We ran harmonic transition-state theory on r2SCAN+rVV10//rev-vdW-DF2 on Hf(NH2)Br2* → Hf(NH)Br2* + H* on Hf/N-terminated HfN(100) (remark: the same calculation in rev-vdW-DF2 missed its lab check on barriers; the barrier may be too low, as DFT didn't follow the whole path) and found that its log10 of the rate constant of the forward reaction in s⁻¹ at 200 °C is 7.2, its log10 of the rate constant of the forward reaction in s⁻¹ at 300 °C is 8.2, its log10 of the rate constant of the forward reaction in s⁻¹ at 400 °C is 8.9 and its log10 of the reverse rate coefficient in s⁻¹ per surface site at 300 °C, for unit coverages of the reacting species is 2.5.
We ran ωB97M-V//r2SCAN+rVV10 on the reaction Si-H* + Sn(NMe2)4 → Si-Sn(NMe2)3* + HNMe2 (ligand exchange on a hydrogen-ended surface) on dimerized Si0.5Ge0.5(100)-2×1 with one H adsorbed at each end of every dimer (1.22 nm² cell) (remark: not checked against measurements; includes a rearrangement after desorption; one random arrangement of the alloy; the saddle may be that of another motion) and found that its energetic span of the reaction path, desorption included (largest rise from any state to a later one) is 0.76 eV.
We ran HSE06 on r2SCAN geometries on an O atom (bonded to 1 In and 2 Ga; 3.34 Å from the defect) at an O vacancy (charge 0; the missing O was bonded to 3 Ga; nearest metals Ga at 1.6 Å, Ga at 1.7 Å, Ga at 2.3 Å, Ga at 2.9 Å and Ga at 3.1 Å) in In-Ga-O in the amorphous phase (In:Ga at. ratio 1:2) (remark: such values missed their lab check; a learned potential made the glass) and found that its ¹⁷O quadrupolar coupling constant C_Q is 5.71 MHz.
We ran r2SCAN ΔSCF on r2SCAN+rVV10 geometries on a surface O atom (bonded to H and 2 Al, and to Ni of the adsorbate; donating 2 H bonds to O; level with the adsorbate-free surface's top heavy atom; one of 2 alike) beside the adsorbed product of the step O-H* + NiCp2 → O-Ni(C5H5)* + CpH on hydroxylated α-Al2O3(0001), with 15.3 bridging OH per nm² (coverage 0.73 per nm²) (remark: its lab check passed, but had no case like this; the product may have lower forms) and found that its E_B(O 1s) (adsorbate-free surface E_vac = 0, calibrated to one experimental line) is 535.53 eV, its ΔE_B(O 1s) relative to the substrate line is 1.29 eV, its initial-state term of ΔE_B(O 1s) relative to the substrate line is 0.92 eV and its relaxation contribution to the O 1s chemical shift with respect to the substrate peak is 0.37 eV.
When gaseous LaS (name: lanthanum monosulfide) is calculated with G0W0@ωB97X-D3(BJ)//ωB97X-D3(BJ) (remark: not checked against measurements), the ionisation energy of occupied level 1, counted from the highest, degenerate levels grouped is 5.8 eV, the ionisation energy of occupied level 2, counted from the highest, degenerate levels grouped is 8.3 eV, the ionisation energy of occupied level 3, counted from the highest, degenerate levels grouped is 8.4 eV, the ionisation energy of occupied level 4, counted from the highest, degenerate levels grouped is 17.7 eV, the ionisation energy of occupied level 5, counted from the highest, degenerate levels grouped is 26.0 eV and the ionisation energy of occupied level 6, counted from the highest, degenerate levels grouped is 26.2 eV.
When the gas-phase abstraction Pt(CH3)3Cp + O → Pt(CH2)(CH3)2Cp + OH is calculated with r2SCAN-D4//ωB97X-D3(BJ) (remark: the same calculation in ωB97M-V missed its lab check on activation energies; the saddle lies below the separated products), the 298 K activation enthalpy for the triplet channel measured from the separated-reactant asymptote is -44.6 kJ/mol.
We ran r2SCAN on HSE06 geometries on Ti on Al's site next to Zr on Al's site in wurtzite AlN (P63mc) (charge +1, spin 1/2, about Cs symmetry, nucleus: N with 2 Al at 1.87 Å, 1 Zr at 2.03 Å and 1 Ti at 2.07 Å, 2.07 Å from the atom with the most spin) and found that its ¹⁴N nuclear quadrupole coupling constant is -1.04 MHz and its integrated spin magnetization in the atom's Voronoi volume is 0.044 electrons.
We ran r²SCAN on S on O's site next to interstitial H in monoclinic HfO2 (P21/c) (on the O site with 3 Hf neighbours at a mean 2.08 Å, net spin 1 μB at charge +2 and 0 μB at charge +1) (remark: it has rearranged away from the named sites; one charge is never the lowest (negative U); such barriers missed their lab check, and real ones can be far lower) and found that its non-radiative electron-capture barrier by Marcus theory, starting from charge state +2 is 1.83 eV.
We ran RPBE//r2SCAN+rVV10 on the reaction O-H* + Si2Cl6 → O-Si(SiCl3)Cl2* + HCl (first ligand exchange; SiCl3 = trichlorosilyl) on non-crystalline InGaZnO4 with 6.9 surface OH per nm² (1.16 nm² cell) (remark: r2SCAN+rVV10 missed its lab check on barriers; a barrierless path may exist; a higher saddle may lie on the way; a lower path may exist; a more strongly bound state lies off this path; one patch of a glass that a learned potential made) and found that its surface reaction barrier from the adsorbed reactant, E_act is 0.05 eV.
When an O atom (bonded to 2 Ga and 2 Zn; 3.79 Å from the defect) at an O vacancy (charge 0; the missing O was bonded to 4 Zn; nearest metals Zn at 1.7 Å, Zn at 1.8 Å, Zn at 2.0 Å, Zn at 3.1 Å and Zn at 3.3 Å) in Ga-Zn-O in the amorphous phase (Ga:Zn at. ratio 1:2) is calculated with HSE06 on r2SCAN geometries (remark: such values missed their lab check; a learned potential made the glass), the ¹⁷O quadrupolar coupling constant C_Q is -3.44 MHz.
We ran r2SCAN+rVV10 on the band of the antisymmetric deformation of CH3 bonded to C (mixed with the bend of CH bonded to two C and Ru; 2 modes per cell) at the reacting site after the step Ru(EtCp)2 → C14H17Ru* + H* (Ru(EtCp)2 dissociates at a C-H bond of an ethyl's CH3) on clean Ir(111) surface (1.0 nm² cell) (remark: such values missed their lab check in r2SCAN+rVV10; the product may have lower forms) and found that its ω_harm (intensity-weighted mean) is 1474 cm^-1 and its harmonic wavenumber with deuterium substituted for hydrogen is 1060 cm^-1.
When a single Ni adatom at a triangular-microfacet step edge (B step) on the (0001) face of Ru is calculated with RPBE (remark: the same calculation in r2SCAN+rVV10 missed its lab check on metal adatoms), the adatom binding energy at the foot of the step, relative to the free atom (negative if bound) is -4.041 eV.
When an O atom (bonded to C; accepting an H bond from O) of intact adsorbed hexafluoroacetylacetone (enol) on bare, unpassivated (100) MgO (coverage 0.71 per nm²) is calculated with r2SCAN on r2SCAN+rVV10 geometries (remark: at best metastable, as a reacted form is lower; a bond of the surface opens), the Bader charge on O in the ground state is -1.20 e, the atoms-in-molecules (AIM) charge on O with the core vacancy present and its charge counted is -0.70 e and the core-hole-induced increase in the adsorbate's Bader electron count (overestimates CT) is 0.16.
When an In atom (bonded to 6 O; to 5 O without the defect; 3.48 Å from the defect) at an O vacancy (charge +2; the missing O was bonded to 3 In and 1 Zn; nearest metals In at 2.0 Å, Zn at 2.3 Å, In at 2.4 Å, In at 2.7 Å and In at 3.5 Å) in amorphous In-Zn oxide (In:Zn = 1:3) is calculated with r²SCAN (remark: such values missed their lab check, which had only other elements; a learned potential made the glass; includes a lasting rearrangement of the glass), the quadrupole coupling constant C_Q of ¹¹⁵In is -234 MHz and the quadrupole asymmetry parameter η is 0.53.
When a single Co adatom on θ-TaN(0001), with a full layer of NH in the places of the next N is calculated with transition-state theory on rev-vdW-DF2 (remark: the same calculation in r2SCAN+rVV10 missed its lab check on barriers; an idealized termination), the site-to-site jump frequency per path along the easiest direction at 25 °C is 1.3e-05 s⁻¹, the site-to-site jump frequency per path along the easiest direction at 100 °C is 0.049 s⁻¹, the site-to-site jump frequency per path along the easiest direction at 250 °C is 620 s⁻¹ and the site-to-site jump frequency per path along the easiest direction at 400 °C is 120000 s⁻¹.
We ran PBEsol on the band of the antisymmetric C-H stretch of CH3 bonded to Si (6 modes per cell) at the reacting site before the step O-SiMe3* + MoO2Cl2 → O-MoO2Cl* + SiMe3Cl (earlier: SiMe3(NMe2) binds at O-H and loses NMe2 as HNMe2) on α-cristobalite SiO2(101) with a single-silanol density of 4.9 nm⁻² (1.6 nm² cell) (remark: not checked against measurements; rough, from few k-points) and found that its infrared intensity per cell, sum of the two in-plane polarizations is 15 km/mol.
We ran r2SCAN+rVV10 on polar Pca2₁ HfO2 with anion-site N at 3.12% and charge-compensating O vacancies at 1.56% of the O sites ((001) film at -2% biaxial strain, Hf32O61N2 cell, single domain, axis 1 the long one and 3 along the polarization as counted from fluorite) (remark: not checked against measurements) and found that its elastic stiffness C11 is 477 GPa, its elastic stiffness C22 is 424 GPa, its elastic stiffness C33 is 450 GPa, its elastic stiffness C23 is 160 GPa, its elastic stiffness C13 is 148 GPa and its elastic stiffness C12 is 209 GPa.
We ran CCSD(T)//ωB97X-D3(BJ) on gaseous ZrF4(OH2) (name: aquatetrafluorozirconium) (remark: not checked against measurements; DFT may falsely share the charge between the ion's pieces) and found that its first adiabatic ionization energy (cation fragmented but still loosely held together) is 11.90 eV.
We ran PBEsol on ZnS:Cd (41.7 cat%), layered hexagonal structure with the layers fixed flat (stress-free, one quasi-random Zn28Cd20S48 cell) (remark: not checked against measurements) and found that its cell length a is 4.120 angstrom and its c-axis length is 5.708 angstrom.
When Cd incorporated on the In sublattice in bixbyite In2O3 (on the In site with 6 O neighbours at a mean 2.19 Å, net spin 1 μB at charge 0 and 0 μB at charge -1) is calculated with r²SCAN (remark: such energies were too low in their lab check), the vertical PL energy, conduction band electron captured by the defect at q = 0 is 0.58 eV.
We ran a collision-limit estimate on r2SCAN-D4//PBE0-D3(BJ) on the gas-phase reaction Hf(NiPr2)(OMe)3 → Hf(OMe)3 + NiPr2 (remark: not checked against measurements) and found that its upper-limit estimate of log10(k_∞ / s⁻¹) at T = 200 °C is -17.6, its upper-limit estimate of log10(k_∞ / s⁻¹) at T = 300 °C is -10.8 and its upper-limit estimate of log10(k_∞ / s⁻¹) at T = 400 °C is -6.1.
When a Te vacancy neighboring a Cd vacancy in zinc-blende CdTe (charge 0, atom: Te with 3 Cd at 2.77 to 2.79 Å, 2.5 Å from the defect) is calculated with r2SCAN ΔSCF (remark: such values missed their lab check, which had only other elements), the Te 3d core-level shift relative to the perfect crystal is -0.51 eV, the initial-state contribution to the Te 3d core-level shift relative to the perfect crystal is -0.54 eV and the screening contribution to the Te 3d binding-energy shift with respect to the pristine crystal is 0.03 eV.
We ran r²SCAN on vacancy-mediated Au diffusion in IrSi (Pnma, no. 62) (on Si's site, paired with a vacancy of Si, axes b < a < c, rich limits set by the pure elements or spontaneous vacancies, ignoring other compounds) (remark: this method missed its lab check; diffusion in real samples may be far faster) and found that its E_a for diffusion, equilibrium c_v, Ir-rich is 2.51 eV and its E_a for diffusion, equilibrium c_v, Si-rich is 3.97 eV.
We ran r2SCAN+rVV10 on the reaction S-S + CH3OH → S-OCH3 + H-S of one molecule with one S-S bond in GeS2 in the amorphous state (at one 2.06 Å bond picked for a low product, with the attacked S bonded to 1 S and 1 Ge, and the leaving S to 1 S and 1 Ge at an angle of 95° to the bond, with the molecule beside it, before it reacts) (remark: a learned potential made the glass) and found that its S···S separation between the attacked centre and the departing atom is 2.06 angstrom, its S···O separation of the attacked centre and the guest molecule's O is 2.93 angstrom, its separation between the incoming molecule's O and the transferred H is 0.97 angstrom and its S(leaving)–H(transferred) distance is 5.01 angstrom.